Calculated properties

r2SCAN+U run on monoclinic MnO6Si2Zn (C2/c) finished: theoretical density = 3.92 g/cm³, energy relative to competing phases = 11 meV/atom
r²SCAN run on α-NaFeO2-type HfN2Sr finished: theoretical density = 8.57 g/cm³, energy relative to competing phases = 12 meV/atom, cohesive energy = 6.06 eV/atom
r²SCAN run on orthorhombic B4Mn2W (Immm) finished: theoretical density = 9.37 g/cm³, energy relative to competing phases = 37 meV/atom, cohesive energy = 5.99 eV/atom, Fermi-level density of states = 0.30 per eV per atom
r²SCAN run on hexagonal Th2Y (P-6m2) finished: theoretical density = 9.47 g/cm³, energy relative to competing phases = 26 meV/atom, cohesive energy = 5.31 eV/atom, Fermi-level density of states = 1.24 per eV per atom
r²SCAN run on WMn3Ni12 (P4/mmm) finished: theoretical density = 9.65 g/cm³, energy relative to competing phases = 14 meV/atom, cohesive energy = 4.75 eV/atom, Fermi-level density of states = 0.56 per eV per atom
r²SCAN run on monoclinic BiLu23O48Sr12 (Cm) finished: theoretical density = 8.44 g/cm³, energy relative to competing phases = 39 meV/atom, cohesive energy = 6.61 eV/atom
GGA-PBEsol run on NiAs-type titanium monoantimonide (P63/mmc) finished: theoretical density = 6.61 g/cm³, energy relative to competing phases = 61 meV/atom, Fermi-level density of states = 0.94 per eV per atom
r2SCAN+rVV10 run on rhombohedral C2HfNb2 (R-3m) finished: theoretical density = 9.64 g/cm³, energy relative to competing phases = 7 meV/atom, cohesive energy = 7.94 eV/atom, Fermi-level density of states = 0.22 per eV per atom
r2SCANh run on MgHg8Zn7O16 (C2/m) finished: theoretical density = 9.10 g/cm³, energy relative to competing phases = 60 meV/atom
r2SCAN+rVV10 run on monoclinic Al2Ca4O11Si2 (C2) finished: theoretical density = 3.65 g/cm³, energy relative to competing phases = 22 meV/atom, cohesive energy = 6.37 eV/atom
r²SCAN run on NiAs-type iron monoantimonide finished: theoretical density = 7.95 g/cm³, energy relative to competing phases = 96 meV/atom, cohesive energy = 3.50 eV/atom, Fermi-level density of states = 0.50 per eV per atom; vs measured: density 8.05 g/cm³ (hexagonal, X-ray diffraction)
r2SCAN+U run on Sr16FeSc7W8O48 (P-1) finished: theoretical density = 6.43 g/cm³, energy relative to competing phases = 2 meV/atom, Fermi-level density of states = 0.07 per eV per atom